Simulation summary

Compound, Space group, System, Method, V solution enthalpy [eV], Heat of solution of vanadium at its solubility limit [eV], Lattice volume change per dissolved vanadium atom [Å^3]
Zr3Ru4Ga, P4/mmm, dilute V solute, DFT-r2SCAN, -0.34, 0.97, -7.6
tetragonal Ta5Si3, -, dilute V solute, DFT-PBEsol, -0.99, 0.19, -5.0
Co5Si2B, I4/mcm, dilute V solute, DFT-r2SCAN, -0.10, 1.11, 3.9
Ti2GeSi3, Pmmn, dilute V solute, DFT-r2SCAN, -0.59, 0.71, -3.8
α-Ti3AlC2, -, dilute V solute, DFT-r2SCAN, -0.70, -0.02, -3.2
Nb3B4, Immm, dilute V solute, DFT-r2SCAN, -0.99, 0.30, -4.2
Ti3InC2, P63/mmc, dilute V solute, DFT-r2SCAN, -0.74, -0.07, -3.2
Ti4CN3, R-3m, dilute V solute, DFT-PBEsol, -0.79, 0.39, -2.0